DFT results

Formula  Space group  Functional  Result
MnIrPtAl  I-4m2  r2SCAN  nearest neighbours (Ir–Al) 2.66 Å; nearest neighbours (Mn–Ir) 2.66 Å; nearest neighbours (Mn–Pt) 2.66 Å
Mn2TaSe6  C2/m  r2SCAN+rVV10  nearest neighbours (Mn–Se) 2.47 Å; nearest neighbours (Ta–Se) 2.56 Å
C19H17NS  P-1  r2SCAN+rVV10  nearest neighbours (H–N) 1.01 Å; nearest neighbours (C–H) 1.08 Å; nearest neighbours (C–C) 1.39 Å; nearest neighbours (N–S) 1.69 Å
Pu3HfO7  Cmcm  r2SCAN+U  nearest neighbours (Hf–O) 2.07 Å; nearest neighbours (Pu–O) 2.25 Å
Hf2MoB6  P6/mmm  r2SCAN  nearest neighbours (B–B) 1.77 Å; nearest neighbours (Mo–B) 2.47 Å; nearest neighbours (Hf–B) 2.49 Å
Mg14TiVO16  Pmmm  r2SCAN+U  nearest neighbours (Mg–O) 2.03 Å; nearest neighbours (Ti–O) 2.11 Å; nearest neighbours (V–O) 2.11 Å
NpCoGe  P-1  r2SCAN  nearest neighbours (Co–Ge) 2.46 Å; nearest neighbours (Np–Co) 2.88 Å
NbCoB  P-62m  r2SCAN  nearest neighbours (Co–B) 2.16 Å; nearest neighbours (Nb–B) 2.41 Å
La8IrAg2  C2/m  r2SCAN  nearest neighbours (La–Ir) 2.97 Å; nearest neighbours (La–Ag) 3.03 Å
Sc6Ru5Ge  Immm  r2SCAN  nearest neighbours (Sc–Ru) 2.73 Å; nearest neighbours (Sc–Ge) 2.84 Å
Pt3Bi2Se2  I213  r2SCAN  nearest neighbours (Pt–Se) 2.45 Å; nearest neighbours (Pt–Bi) 2.81 Å
ordered Rb0.5Na0.5TlCl4  I-4  r2SCAN+rVV10  nearest neighbours (Tl–Cl) 2.46 Å; nearest neighbours (Na–Cl) 2.98 Å; nearest neighbours (Rb–Cl) 3.18 Å
MnNi2Pt9  P4/mmm  r2SCAN  nearest neighbours (Ni–Pt) 2.69 Å; nearest neighbours (Pt–Pt) 2.72 Å; nearest neighbours (Mn–Pt) 2.74 Å
Sr2CuPdO4  P4/mmm  r2SCAN  nearest neighbours (Cu–O) 1.93 Å; nearest neighbours (Pd–O) 2.05 Å; nearest neighbours (Sr–O) 2.63 Å
Li2V2O5F2  Cc  r2SCAN  nearest neighbours (V–O) 1.60 Å; nearest neighbours (Li–F) 1.84 Å; nearest neighbours (V–F) 1.95 Å
Ba2AgSb2  C2/m  r2SCAN+rVV10  nearest neighbours (Ag–Sb) 2.74 Å; nearest neighbours (Ba–Sb) 3.50 Å